Simulation summary

PBEsol + Boltzmann transport with a constant relaxation time predicts that Ni₅Sb₂ (space group C2/m, monoclinic) (structure optimized with r2SCAN, axes chosen so that a > c > b) (remark: the same calculation in r2SCAN missed its lab check on Hall coefficients for a constant mean free path; the mean Hall coefficient's sign depends on the scattering that is assumed) has an ordinary Hall coefficient R0 in the weak-field limit at 295 K, averaged over directions (negative for electron-like carriers) of 0.435 ×10⁻¹⁰ m³/C.